Relaxed structures from a DFT study of one HF molecule in amorphous GeSe2

They can include metastable forms, forms that only their symmetry keeps from distorting, and reference structures, such as a clean host or a free molecule. Many lattices were held, and may come from another functional. Learned potentials proposed many of the starting structures, and made any amorphous part.

A cell of the film with one added HF (1 F, 34 Ge, 1 H and 68 Se atoms), relaxed in r2SCAN+rVV10:
104
Lattice="14.7423 -0.069 0.022 -0.0664 14.4732 -0.4924 0.0221 -0.4959 14.7514" pbc="T T T"
Se 14.603 9.927 -0.261
Se 4.925 13.541 -0.117
Se 5.596 2.884 0.147
Se 2.627 5.578 0.333
Se 6.296 6.333 0.658
Se 3.672 9.704 0.716
Se 10.621 1.782 0.786
Ge 6.902 12.625 0.783
Se 2.325 1.701 1.048
Se 10.159 5.838 1.2
Ge 1.488 10.383 1.408
Ge 4.622 1.153 1.472
Ge 4.289 6.152 1.928
Se 1.927 12.615 2.148
Ge 10.322 3.686 2.189
Ge 7.992 5.707 2.216
Se 6.342 10.796 2.21
Se 8.352 13.822 2.236
Ge 3.46 8.35 2.663
Se 13.055 11.502 2.664
Se 8.121 3.525 3.121
Se 1.131 8.701 3.059
Se 9.912 10.321 3.267
Se 13.936 0.782 3.433
Ge 14.667 13.069 3.35
Ge 8.072 11.783 3.457
Se 12.248 3.72 3.579
Se 5.203 1.28 3.713
Se 4.704 4.789 3.802
Se 7.925 7.464 3.762
Se 11.832 7.631 4.395
Ge 11.442 11.716 4.38
Ge 2.958 0.586 4.474
Se 4.712 8.875 4.628
Se 10.737 13.988 4.695
Ge 11.855 5.407 5.199
Ge 4.829 6.601 5.358
Ge 14.695 1.11 5.698
Se 1.862 2.524 5.704
Se 7.419 11.948 5.715
Se 0.257 13.316 5.667
Ge 8.449 6.693 5.923
Se 3.894 13.817 5.899
Ge 8.892 13.72 6.213
Se 7.688 1.268 6.342
Se 13.93 5.44 6.344
Se 9.907 4.868 6.44
Ge 11.272 8.699 6.465
Se 12.143 10.909 6.508
Se 2.891 6.117 6.59
Se 8.966 8.776 6.894
Se 6.446 6.022 6.996
Se 12.984 1.724 7.24
Ge 5.619 0.618 7.475
H 2.646 0.039 7.925
Ge 13.751 3.812 8.026
Se 4.644 2.645 8.428
Se 9.854 13.391 8.384
Ge 3.274 7.412 8.527
Se 12.385 8.056 8.475
Se 1.107 8.315 8.578
Se 5.022 9.039 8.6
Se 6.096 13.517 8.624
F 2.077 0.307 8.668
Se 1.272 3.745 8.764
Se 2.562 11.928 9.156
Se 8.439 2.422 9.341
Se 8.982 6.146 9.681
Ge 11.353 6.297 9.7
Se 12.201 4.097 9.787
Ge 8.145 0.121 9.875
Se 3.828 5.971 10.339
Ge 3.986 10.401 10.266
Se 8.865 9.9 10.555
Ge 1.68 5.072 10.723
Se 0.138 0.047 10.805
Ge 4.375 2.313 10.78
Ge 0.915 8.625 10.906
Ge 2.121 13.483 10.912
Se 14.012 10.273 11.04
Ge 9.365 7.752 11.411
Se 5.587 11.756 11.38
Ge 7.973 2.594 11.639
Se 11.623 0.917 11.854
Se 5.91 3.773 11.881
Se 0.184 6.528 11.873
Se 11.619 7.231 11.892
Se 4.198 0.261 11.964
Se 2.323 3.017 12.022
Se 2.941 9.154 11.998
Se 7.979 0.291 12.25
Ge 7.227 10.309 12.224
Ge 13.678 0.276 12.859
Se 6.228 8.276 12.89
Se 9.341 3.982 12.961
Ge -0.035 11.384 13.028
Se 2.019 12.564 13.095
Ge 11.076 2.49 13.536
Se 8.321 7.396 13.485
Se 13.039 3.831 13.735
Se 13.065 12.868 13.743
Se 8.465 11.507 13.827
Se 14.318 2.003 14.453
Ge 3.346 2.907 14.459

A cell of the film with one added HF (1 F, 34 Ge, 1 H and 68 Se atoms), relaxed in r2SCAN+rVV10:
104
Lattice="14.7423 -0.069 0.022 -0.0664 14.4732 -0.4924 0.0221 -0.4959 14.7514" pbc="T T T"
Se 14.58 9.94 -0.247
Se 4.917 13.531 -0.095
Se 5.61 2.883 0.187
Se 2.63 5.575 0.322
Se 10.639 1.819 0.735
Se 6.253 6.344 0.685
Se 3.64 9.667 0.748
Ge 6.89 12.605 0.805
Se 2.331 1.711 1.081
Se 10.129 5.881 1.172
Ge 1.464 10.372 1.435
Ge 4.626 1.143 1.496
Ge 4.25 6.121 1.967
Ge 10.337 3.726 2.142
Ge 7.974 5.715 2.213
Se 6.318 10.781 2.232
Se 1.915 12.608 2.165
Se 8.339 13.806 2.252
Ge 3.408 8.313 2.698
Se 13.022 11.54 2.653
Se 8.151 3.528 3.099
Se 1.079 8.682 3.07
Se 9.899 10.32 3.28
Ge 14.646 13.095 3.335
Se 13.939 0.819 3.395
Se 12.285 3.78 3.502
Ge 8.049 11.77 3.477
F 1.347 4.972 3.623
Se 5.22 1.243 3.736
Se 4.781 4.759 3.816
Se 7.929 7.467 3.769
H 1.462 4.207 4.18
Se 11.853 7.661 4.379
Ge 11.419 11.732 4.382
Ge 2.988 0.527 4.499
Se 4.697 8.85 4.636
Se 10.702 14 4.694
Ge 11.884 5.43 5.156
Ge 4.849 6.576 5.366
Ge 14.665 1.144 5.661
Se 1.873 2.522 5.715
Se 7.413 11.934 5.739
Se 0.219 13.362 5.655
Ge 8.467 6.688 5.921
Se 3.822 13.781 5.941
Ge 8.863 13.729 6.22
Se 13.953 5.45 6.319
Se 7.626 1.254 6.366
Se 9.945 4.872 6.41
Ge 11.285 8.708 6.455
Se 12.142 10.924 6.502
Se 2.906 6.103 6.595
Se 8.98 8.772 6.895
Se 6.469 6.015 7.009
Se 12.967 1.764 7.212
Ge 5.552 0.552 7.494
Ge 13.734 3.85 8.016
Se 9.854 13.419 8.379
Se 4.516 2.552 8.467
Ge 3.289 7.4 8.528
Se 12.4 8.056 8.461
Se 1.128 8.321 8.572
Se 5.039 9.03 8.598
Se 6.093 13.485 8.656
Se 1.247 3.761 8.781
Se 2.593 11.966 9.17
Se 8.366 2.43 9.304
Se 8.973 6.156 9.661
Ge 11.342 6.313 9.686
Se 12.18 4.111 9.773
Ge 8.133 0.128 9.869
Ge 4.013 10.404 10.258
Se 3.834 5.973 10.353
Se 8.853 9.897 10.572
Ge 1.692 5.067 10.745
Se 0.231 0.026 10.766
Ge 4.41 2.308 10.83
Ge 0.93 8.623 10.898
Se 14.03 10.273 11.031
Ge 2.185 13.47 10.974
Ge 9.35 7.743 11.41
Se 5.593 11.748 11.41
Ge 8.003 2.611 11.62
Se 11.678 0.952 11.79
Se 5.941 3.784 11.909
Se 0.193 6.534 11.878
Se 11.609 7.237 11.881
Se 4.243 0.267 12.043
Se 2.349 3.012 12.044
Se 2.95 9.174 11.99
Se 8.032 0.312 12.246
Ge 7.221 10.288 12.248
Ge 13.724 0.307 12.8
Se 9.412 4.014 12.88
Se 6.206 8.256 12.885
Ge -0.031 11.382 13.025
Se 2.029 12.551 13.144
Ge 11.124 2.513 13.485
Se 8.292 7.353 13.472
Se 13.09 3.847 13.703
Se 13.069 12.896 13.667
Se 8.456 11.483 13.854
Se 14.357 2.013 14.417
Ge 3.362 2.909 14.492

A cell of the film with one added HF (1 F, 34 Ge, 1 H and 68 Se atoms), relaxed in r2SCAN+rVV10:
104
Lattice="14.7423 -0.069 0.022 -0.0664 14.4732 -0.4924 0.0221 -0.4959 14.7514" pbc="T T T"
Se 14.554 9.871 -0.226
Se 5.05 13.495 -0.147
Ge 2.999 2.962 0
Se 5.435 2.886 0.369
Se 6.161 6.276 0.674
Se 3.602 9.527 0.743
Ge 7.018 12.525 0.695
Se 10.585 1.835 0.758
Se 2.334 5.19 0.884
Se 10.084 5.91 1.122
Ge 1.438 10.204 1.464
Ge 4.821 1.013 1.615
Ge 4.212 5.995 2.049
Se 1.858 12.468 2.008
Se 2.47 1.229 2.091
Ge 10.334 3.776 2.122
Se 6.39 10.727 2.131
Ge 7.936 5.727 2.19
Se 8.427 13.754 2.164
Ge 3.44 8.234 2.736
Se 12.966 11.535 2.677
Se 8.192 3.583 3.151
Se 1.113 8.609 3.192
Ge 14.66 13.045 3.254
Se 13.979 0.798 3.377
Se 12.304 3.835 3.447
Se 9.894 10.304 3.351
Ge 8.045 11.761 3.44
Se 7.977 7.489 3.746
Se 5.651 1.125 3.809
Se 4.918 4.76 3.923
Se 11.883 7.719 4.366
Ge 11.4 11.741 4.441
Ge 3.364 1.022 4.482
Se 4.826 8.889 4.565
Se 10.652 13.992 4.753
Ge 11.887 5.473 5.104
Ge 4.915 6.642 5.385
Se 0.416 13.335 5.547
Ge 0.087 1.185 5.575
Se 1.95 2.673 5.572
Se 7.285 11.97 5.662
Se 3.702 13.912 5.814
Ge 8.479 6.716 5.907
Se 13.961 5.475 6.243
Ge 8.791 13.694 6.246
Se 7.638 1.273 6.449
Se 9.97 4.907 6.387
Se 2.847 6.33 6.434
Ge 11.314 8.716 6.47
Se 12.157 10.94 6.549
Se 9.006 8.795 6.885
Se 6.494 6.096 7.062
Se 13.148 1.733 7.156
Ge 5.482 0.623 7.486
Ge 13.796 3.874 7.944
Ge 3.263 7.583 8.388
Se 9.705 13.331 8.425
Se 4.483 2.602 8.48
Se 12.42 8.013 8.459
Se 1.119 8.532 8.492
Se 5.005 9.228 8.476
Se 1.307 3.859 8.623
Se 5.937 13.504 8.625
Se 2.528 12.078 9.196
Se 8.299 2.406 9.342
Se 8.981 6.072 9.6
Se 12.209 4.055 9.684
Ge 11.346 6.255 9.652
Ge 8.008 0.111 9.886
Se 3.893 6.131 10.143
Ge 4.001 10.518 10.21
Se 8.828 9.803 10.474
Ge 1.791 5.157 10.588
Se 0.166 0.064 10.833
Ge 0.946 8.694 10.835
Ge 4.288 2.4 10.878
Ge 2.132 13.538 11.035
Se 14.021 10.305 11.092
Ge 9.309 7.662 11.359
Se 5.636 11.807 11.365
Ge 7.905 2.601 11.656
Se 0.218 6.564 11.692
Se 11.616 0.887 11.85
Se 11.572 7.168 11.856
Se 2.972 9.245 11.927
Se 2.282 3.234 11.963
Se 5.875 3.798 11.98
Se 4.163 0.35 12.09
Ge 7.22 10.257 12.155
Se 7.923 0.289 12.259
Se 6.141 8.265 12.808
Ge 13.661 0.257 12.868
Se 9.386 3.99 12.858
Ge -0.027 11.367 13.106
Se 1.998 12.618 13.218
F 3.729 6.204 13.265
Se 8.193 7.284 13.398
Ge 11.091 2.498 13.498
Se 13.102 3.78 13.738
Se 8.549 11.399 13.73
Se 13.024 12.835 13.731
H 3.211 5.766 13.944
Se 14.306 1.923 14.504

A cell of the film with one added HF (1 F, 34 Ge, 1 H and 68 Se atoms), relaxed in r2SCAN+rVV10:
104
Lattice="14.7423 -0.069 0.022 -0.0664 14.4732 -0.4924 0.0221 -0.4959 14.7514" pbc="T T T"
Se 14.582 9.931 -0.257
Se 4.869 13.51 -0.038
Se 5.562 2.886 0.089
Se 2.599 5.602 0.345
F 7.807 1.082 0.48
H 8.726 1.36 0.569
Se 6.284 6.326 0.651
Se 3.651 9.707 0.72
Se 10.818 1.841 0.821
Ge 6.887 12.636 0.821
Se 2.312 1.72 1.063
Se 10.165 5.888 1.172
Ge 1.47 10.391 1.419
Ge 4.623 1.175 1.461
Ge 4.277 6.16 1.931
Ge 10.385 3.766 2.2
Ge 7.995 5.717 2.198
Se 6.343 10.76 2.205
Se 1.92 12.62 2.174
Se 8.321 13.782 2.319
Ge 3.451 8.359 2.673
Se 13.039 11.51 2.663
Se 8.182 3.53 3.094
Se 1.119 8.697 3.066
Se 9.92 10.293 3.279
Se 13.93 0.79 3.421
Ge 14.65 13.075 3.353
Ge 8.056 11.724 3.486
Se 12.319 3.8 3.561
Se 5.209 1.325 3.702
Se 4.709 4.784 3.792
Se 7.93 7.457 3.762
Se 11.837 7.664 4.404
Ge 11.428 11.719 4.381
Ge 2.991 0.554 4.478
Se 4.712 8.872 4.637
Se 10.704 13.983 4.697
Ge 11.887 5.449 5.208
Ge 4.838 6.593 5.351
Ge 14.694 1.116 5.682
Se 1.874 2.504 5.701
Se 0.215 13.324 5.672
Se 7.428 11.877 5.753
Ge 8.459 6.671 5.92
Se 3.866 13.741 5.862
Ge 8.857 13.693 6.212
Se 7.63 1.228 6.367
Se 9.939 4.861 6.428
Se 13.955 5.479 6.356
Ge 11.264 8.717 6.477
Se 12.134 10.925 6.514
Se 2.908 6.105 6.596
Se 8.956 8.753 6.904
Se 6.455 5.994 6.986
Se 12.972 1.757 7.204
Ge 5.545 0.518 7.472
Ge 13.749 3.832 8.013
Se 4.475 2.502 8.446
Se 9.847 13.389 8.372
Ge 3.287 7.413 8.524
Se 12.376 8.074 8.488
Se 1.123 8.328 8.563
Se 5.039 9.04 8.593
Se 6.08 13.466 8.646
Se 1.263 3.756 8.762
Se 2.589 11.966 9.162
Se 8.373 2.409 9.307
Se 8.974 6.148 9.704
Ge 11.344 6.308 9.703
Ge 8.126 0.102 9.85
Se 12.174 4.101 9.754
Se 3.832 5.981 10.345
Ge 4.018 10.414 10.257
Se 8.884 9.907 10.595
Ge 1.689 5.071 10.728
Se 0.21 0.022 10.758
Ge 4.385 2.287 10.813
Ge 0.926 8.631 10.889
Se 14.023 10.28 11.024
Ge 2.17 13.466 10.964
Ge 9.37 7.751 11.435
Se 5.596 11.752 11.419
Ge 7.969 2.561 11.621
Se 11.641 0.932 11.817
Se 5.925 3.778 11.859
Se 0.19 6.54 11.864
Se 11.627 7.221 11.901
Se 2.332 3.022 12.037
Se 2.946 9.179 11.982
Se 4.217 0.262 12.05
Se 7.995 0.256 12.22
Ge 7.241 10.31 12.263
Ge 13.714 0.303 12.796
Se 6.238 8.275 12.915
Se 9.316 3.941 12.99
Ge 14.705 11.307 13.044
Se 2.016 12.554 13.138
Ge 11.118 2.517 13.491
Se 8.329 7.384 13.507
Se 13.074 3.861 13.673
Se 13.065 12.896 13.668
Se 8.457 11.532 13.859
Se 14.357 2.034 14.387
Ge 3.319 2.931 14.478

A cell of the film with one added HF (1 F, 34 Ge, 1 H and 68 Se atoms), relaxed in r2SCAN+rVV10:
104
Lattice="14.7423 -0.069 0.022 -0.0664 14.4732 -0.4924 0.0221 -0.4959 14.7514" pbc="T T T"
Se 14.595 9.904 -0.229
Se 4.922 13.55 -0.112
Se 5.591 2.891 0.225
Se 2.608 5.565 0.353
Se 6.277 6.325 0.646
Se 10.64 1.793 0.715
Se 3.651 9.682 0.733
Ge 6.877 12.616 0.809
Se 2.309 1.691 1.087
Se 10.144 5.852 1.16
Ge 1.474 10.364 1.446
Ge 4.605 1.138 1.518
Ge 4.281 6.137 1.935
Ge 10.337 3.695 2.127
Ge 7.985 5.689 2.188
Se 6.281 10.806 2.242
Se 1.917 12.6 2.174
Se 8.315 13.824 2.258
Se 13.01 11.534 2.598
Ge 3.452 8.329 2.684
Se 8.144 3.499 3.072
Se 1.124 8.671 3.089
Se 9.872 10.328 3.192
Ge 14.626 13.087 3.31
Se 13.933 0.809 3.361
Se 12.27 3.745 3.508
Ge 8.035 11.775 3.468
Se 7.91 7.432 3.746
Se 5.19 1.233 3.756
Se 4.706 4.762 3.795
Se 11.805 7.643 4.34
Ge 11.39 11.729 4.313
Ge 2.959 0.512 4.539
Se 4.712 8.849 4.646
Se 10.696 14.008 4.647
Ge 11.864 5.421 5.138
Ge 4.836 6.568 5.358
Ge 14.651 1.115 5.64
Se 0.157 13.326 5.629
Se 1.846 2.489 5.714
Se 7.449 11.919 5.743
Ge 8.451 6.655 5.902
Se 3.835 13.723 5.94
Ge 8.878 13.737 6.195
Se 13.939 5.462 6.287
Se 7.606 1.245 6.362
Se 9.935 4.849 6.399
Ge 11.243 8.719 6.406
Se 12.088 10.932 6.43
Se 2.896 6.09 6.59
Se 8.939 8.752 6.856
Se 6.455 5.972 6.987
Se 12.935 1.76 7.165
Ge 5.546 0.511 7.5
Ge 13.739 3.829 7.963
F 14.517 11.355 8.136
Se 9.887 13.443 8.349
Se 12.377 8.092 8.416
Se 4.49 2.502 8.476
Ge 3.284 7.372 8.533
Se 1.129 8.31 8.591
Se 5.049 8.991 8.603
H 0.586 11.391 8.602
Se 1.248 3.712 8.736
Se 6.121 13.464 8.668
Se 2.72 12.006 9.19
Se 8.354 2.433 9.289
Se 8.986 6.163 9.645
Ge 11.359 6.324 9.639
Se 12.202 4.124 9.733
Ge 8.158 0.127 9.85
Se 3.827 5.932 10.345
Ge 4.045 10.347 10.286
Se 8.895 9.908 10.587
Ge 1.678 5.022 10.716
Se 0.261 -0.025 10.795
Ge 4.41 2.287 10.841
Ge 0.931 8.581 10.924
Ge 2.221 13.465 11.032
Se 14.045 10.244 11.07
Ge 9.383 7.74 11.396
Se 5.609 11.714 11.425
Ge 8.008 2.603 11.608
Se 11.708 0.927 11.783
Se 11.643 7.23 11.843
Se 5.943 3.763 11.918
Se 0.2 6.492 11.888
Se 2.348 2.994 12.046
Se 2.96 9.13 12.005
Se 4.275 0.259 12.083
Se 8.064 0.304 12.23
Ge 7.261 10.281 12.265
Ge 13.742 0.284 12.818
Se 9.434 4.003 12.852
Se 6.251 8.245 12.89
Ge -0.018 11.353 13.057
Se 2.061 12.492 13.174
Ge 11.132 2.492 13.469
Se 8.34 7.342 13.466
Se 13.092 3.833 13.695
Se 13.099 12.884 13.706
Se 8.467 11.486 13.882
Se 14.359 2.005 14.425
Ge 3.343 2.893 14.506

A cell of the film with one added HF (1 F, 34 Ge, 1 H and 68 Se atoms), relaxed in r2SCAN+rVV10:
104
Lattice="14.7423 -0.069 0.022 -0.0664 14.4732 -0.4924 0.0221 -0.4959 14.7514" pbc="T T T"
Se 14.56 9.944 -0.236
Se 4.881 13.556 -0.058
Se 5.565 2.899 0.238
Se 2.594 5.591 0.357
Se 6.269 6.343 0.668
Se 3.632 9.73 0.739
Se 10.596 1.811 0.764
Ge 6.858 12.631 0.831
Se 2.284 1.717 1.112
Se 10.131 5.866 1.208
Ge 1.449 10.403 1.444
Ge 4.577 1.161 1.549
Ge 4.262 6.173 1.942
Ge 10.305 3.709 2.181
Ge 7.966 5.719 2.225
Se 1.9 12.627 2.218
Se 6.296 10.801 2.254
Se 8.303 13.832 2.284
Ge 3.423 8.364 2.681
Se 13.018 11.519 2.689
Se 8.109 3.534 3.124
Se 1.089 8.688 3.059
Se 9.875 10.34 3.286
Ge 14.63 13.076 3.399
Se 13.897 0.787 3.455
Ge 8.027 11.788 3.501
Se 12.236 3.747 3.564
Se 5.162 1.264 3.788
Se 4.676 4.794 3.804
Se 7.9 7.474 3.773
Se 11.811 7.659 4.396
Ge 11.4 11.74 4.397
Ge 2.939 0.533 4.585
Se 4.671 8.878 4.651
Se 10.687 14.01 4.717
Ge 11.84 5.431 5.187
Ge 4.816 6.604 5.359
Ge 14.629 1.108 5.724
Se 0.198 13.332 5.717
Se 1.811 2.504 5.765
Se 7.4 11.941 5.766
Ge 8.433 6.699 5.931
Se 3.819 13.743 5.975
Ge 8.847 13.739 6.245
Se 13.911 5.458 6.339
Se 7.6 1.26 6.402
Se 9.901 4.88 6.439
F 1.88 10.542 6.382
Ge 11.245 8.721 6.468
Se 12.111 10.93 6.521
Se 2.889 6.1 6.606
Se 8.94 8.783 6.902
Se 6.43 6.019 7
H 1.589 9.987 7.087
Se 12.911 1.757 7.246
Ge 5.523 0.541 7.528
Ge 13.712 3.834 8.023
Se 9.837 13.436 8.407
Se 4.484 2.544 8.498
Ge 3.274 7.396 8.539
Se 12.353 8.083 8.484
Se 1.06 8.226 8.591
Se 4.981 9.068 8.583
Se 6.076 13.489 8.698
Se 1.235 3.745 8.762
Se 2.578 12.014 9.192
Se 8.334 2.442 9.339
Se 8.954 6.179 9.693
Ge 11.325 6.322 9.709
Se 12.181 4.129 9.801
Ge 8.113 0.138 9.9
Ge 3.982 10.433 10.269
Se 3.809 5.973 10.364
Se 8.844 9.934 10.594
Ge 1.656 5.067 10.737
Se 0.196 0.035 10.811
Ge 4.368 2.311 10.86
Ge 0.89 8.638 10.922
Se 14.013 10.303 11.029
Ge 2.152 13.483 11.021
Ge 9.346 7.779 11.428
Se 5.561 11.76 11.444
Ge 7.964 2.619 11.655
Se 11.643 0.969 11.823
Se 5.899 3.784 11.946
Se 0.172 6.549 11.896
Se 11.603 7.261 11.897
Se 2.925 9.178 11.985
Se 4.204 0.282 12.092
Se 2.31 3.033 12.067
Se 8.006 0.321 12.279
Ge 7.208 10.314 12.271
Ge 13.682 0.314 12.839
Se 9.373 4.026 12.915
Se 6.209 8.277 12.914
Ge 14.675 11.321 13.067
Se 1.996 12.547 13.182
Ge 11.081 2.521 13.523
Se 8.305 7.396 13.499
Se 13.047 3.854 13.75
Se 13.029 12.896 13.695
Se 8.429 11.521 13.878
Se 14.313 2.016 14.459
Ge 3.319 2.913 14.519
